{"compound": "silicon-I", "system": "S_{Si}–Ni_{i} complex, spin state with total moment 1 μB for defect charge +1 and 0 μB for defect charge 0, metastable form of the defect at charge +1", "method": "HSE06 hybrid DFT", "remark": "it has rearranged away from the named sites; such barriers missed their lab check, and real ones can be far lower", "E_b (Marcus), electron capture, q = +1 [eV]": 0.21, "Marcus barrier for valence-band hole capture by the 0 charge state [eV]": 0.10}
{"compound": "monoclinic hafnia", "system": "H_{i}, M_tot = 1 μ_B at q = 0, M_tot = 0 μ_B at q = -1", "method": "HSE06 hybrid DFT", "remark": "one charge is never the lowest (negative U); the host also self-traps holes; such barriers missed their lab check, and real ones can be far lower", "Marcus barrier for valence-band hole capture by the -1 charge state [eV]": 0.10}